With HSE06, we obtain for migration of the Al interstitial in SiC (P6₃mc) (4H, q=+3) a migration barrier (within the (0 0 1) plane) of 2.42 eV. With r2SCAN, we obtain for diffusion of Hf-site Ti via Hf vacancies in HfO₂ (polar orthorhombic, q=-4) (remark: this method missed its lab check) a migration barrier (along [0 0 1]) of 2.38 eV.